Formula, System, Functional, Remark, Segregation energy from a substitutional site in bulk Rh (negative if bound) [eV]
F solute atom in the Σ9 (114)/[1-10] symmetric tilt GB of face-centred cubic Rh, "solute on a boundary-plane Rh site, areal density one per 1.23 nm²", r²SCAN, this method missed its lab check, -0.70